At the PET-OMat-S (machine-learned potential) level, AuCu4Al5 (Cm) shows a ΔEf of -0.23 eV atom⁻¹. According to PET-MAD-S 1.6 (machine-learned potential), Al4Ag (C2/m) has a ΔEf of 0.00 eV atom⁻¹. According to PBE, InSc2N3 (Immm) has a ΔEf of -1.11 eV atom⁻¹. According to r2SCAN, a sheet of Hf2V2S3Se5 (remark: doubtful: it includes the strain energy of another functional's geometry) has a ΔEf of -1.23 eV atom⁻¹. According to revPBE, InAl3S6 (R3) (remark: doubtful: it includes the strain energy of another functional's geometry) has a ΔEf of -0.80 eV atom⁻¹. At the r²SCAN+rVV10 level, PtTiSTe3 (Pm) (remark: doubtful: it includes the strain energy of another functional's geometry) shows a ΔEf of -0.71 eV atom⁻¹. At the PBEsol level, Mg6SiSn2 (Immm) shows a ΔEf of -0.19 eV atom⁻¹. According to PBE, Al2NiCo (P4/mmm) (remark: doubtful: it includes the strain energy of another functional's geometry) has a ΔEf of -0.62 eV atom⁻¹. According to PET-OMat-S (machine-learned potential), HgRu2Si (P4/mmm) has a ΔEf of -0.07 eV atom⁻¹. At the PET-OMat-S (machine-learned potential) level, Rh4CoFe3Sc4 (P2/m) shows a ΔEf of -0.53 eV atom⁻¹. At the SevenNet-0+D3(BJ) (machine-learned potential) level, Bi4Sb4S6Te5Se (Pm) shows a ΔEf of -0.28 eV atom⁻¹. According to PET-OMAD-S (machine-learned potential), Pd2GeSi (Pmn2_1) has a ΔEf of -0.57 eV atom⁻¹.